Simulation summary

With r2SCAN, we obtain for the carbon interstitial in Nb3Si in I-4, no. 82 a C binding energy (one added atom) of 0.29 eV, a relaxation volume Ω_rel of an interstitial carbon atom of 6.3 Å3 and a M_tot(host cell + one C atom) − M_tot(host cell) of 0.00 μ_B.
With r2SCAN, we obtain for the carbon interstitial in Pd6Ag3Te in P2_1/m, no. 11 a C binding energy (one added atom) of -1.62 eV, a relaxation volume Ω_rel of an interstitial carbon atom of 9.8 Å3 and a M_tot(host cell + one C atom) − M_tot(host cell) of 0.00 μ_B.
Calculations on interstitial C in SrPt2 in Fd-3m with r2SCAN yield a C binding energy (one added atom) of -0.99 eV, a relaxation volume Ω_rel of an interstitial carbon atom of 22.1 Å3 and a M_tot(host cell + one C atom) − M_tot(host cell) of 0.00 μ_B.
With r2SCAN, we obtain for interstitial C in Gd2Si2O7 in P21/c (remark: with one O atom pushed out of its site, with the framework broken) a C binding energy (one added atom) of -5.10 eV.
Calculations on the carbon interstitial in Ti8ON3 in C2/m, no. 12 with r2SCAN yield a C binding energy (one added atom) of 1.63 eV, a relaxation volume Ω_rel of an interstitial carbon atom of 3.5 Å3 and a M_tot(host cell + one C atom) − M_tot(host cell) of 0.00 μ_B.
With r2SCAN, we obtain for the carbon interstitial in FeGa3 in P4_2/mnm, no. 136 a C binding energy (one added atom) of -2.70 eV, a relaxation volume Ω_rel of an interstitial carbon atom of 6.7 Å3 and a M_tot(host cell + one C atom) − M_tot(host cell) of 0.00 μ_B.
Calculations on the carbon interstitial in Hf3N in R-3c, no. 167 with r2SCAN yield a C binding energy (one added atom) of 1.53 eV, a relaxation volume Ω_rel of an interstitial carbon atom of 3.0 Å3 and a M_tot(host cell + one C atom) − M_tot(host cell) of 0.00 μ_B.
With LDA, we obtain for the carbon interstitial in Ru7B3 in P6_3mc, no. 186 a C binding energy (one added atom) of -1.93 eV, a relaxation volume Ω_rel of an interstitial carbon atom of 6.6 Å3 and a M_tot(host cell + one C atom) − M_tot(host cell) of 0.00 μ_B.
With r2SCAN, we obtain for the carbon interstitial in Pt3Si2 in Cmcm, no. 63 (remark: sensitive to the k-mesh) a C binding energy (one added atom) of -2.66 eV.
With r2SCAN, we obtain for the carbon interstitial in Sc3Ru2Zn in P4/mmm, no. 123 a C binding energy (one added atom) of -0.35 eV, a relaxation volume Ω_rel of an interstitial carbon atom of 12.3 Å3 and a M_tot(host cell + one C atom) − M_tot(host cell) of 0.00 μ_B.
Calculations on the carbon interstitial in MgPt2 in I4_1/amd, no. 141 with r2SCAN yield a C binding energy (one added atom) of -1.25 eV, a relaxation volume Ω_rel of an interstitial carbon atom of 10.2 Å3 and a M_tot(host cell + one C atom) − M_tot(host cell) of 0.00 μ_B.
Calculations on interstitial C in MnFe4Si3 in Amm2 with r2SCAN yield a C binding energy (one added atom) of -0.61 eV, a relaxation volume Ω_rel of an interstitial carbon atom of -5.7 Å3 and a M_tot(host cell + one C atom) − M_tot(host cell) of -6.2 μ_B.